optB88-vdW run on GaHf2N in R-3m, Zr-on-Hf substitution (Zr_Hf), on 1 of 14 sublattice sites finished: D(E) averaged from about 0.4 eV below to about 0.4 eV above EF = 0.351 states/eV per atom
r2SCAN+SOC run on (11-20) Zn2Zr3La2 surface in R3m, t_film = 5.1 Å (remark: doubtful: it includes the strain energy of another functional's geometry) finished: γ_surf = 1.13 J m⁻²